Al2NbO8Ta in C2/m, #12; DFT-PBE; average electron effective mass: 0.87 mₑ
GeO3Zn2 in Cm, #8; RPBE; cell volume per atom: 13.7 Å³/atom
Mn3PtTe4 in C2/m, #12, ferromagnetically ordered; DFT (LDA); cell volume per atom: 20.4 Å³/atom
Ta3CS2 in Amm2; DFT-r2SCAN; ρ: 10.98 g/cm³; mean nearest-neighbour (NN) spacing: 2.234 Å; lattice constant a: 6.361 Å; b lattice parameter: 9.872 Å; c-axis lattice parameter: 5.961 Å; ⟨d⟩ from the S site to its 5 NNs: 2.498 Å